Calculated properties

amorphous Ga-Zn-O with Ga:Zn = 1:2, H atom (neighbours Zn at 1.66 Å (which has 3 O), Zn at 1.78 Å (4 O); nearest O at 2.53 and 2.67 Å) at an O vacancy holding one H (charge +1; as H on metal; the missing O was bonded to 4 Zn; nearest metals Zn at 1.7 Å, Zn at 2.0 Å, Zn at 2.2 Å, Zn at 2.7 Å and Zn at 3.2 Å) / HSE06 on r²SCAN geometries (remark: such values missed their lab check, which had only other elements; a learned potential made the glass) / nuclear quadrupole coupling constant C_Q of ²H: 0.055 MHz / quadrupolar asymmetry parameter ηQ: 0.38